DFT results

compound & case & theory & remark & intrinsic switching field from the maximum slope of the energy path, forward [MV/cm] & backward intrinsic coercive field (maximum-slope estimate from the switching path) [MV/cm] \\
\hline
polar orthorhombic (Pca21) Hf0.5Zr0.5O2 with Er on 6.25% of the cation sites and compensating vacancies on 1.56% of the O sites & (111) film at +2% biaxial strain, one quasi-random Hf15Zr15Er2O63 cell, uniform polarization reversal through the tetragonal structure & DFT (PBEsol) & the same calculation in r2SCAN+rVV10 missed its lab check; real films switch at far lower fields & 7.1 & 6.8 \\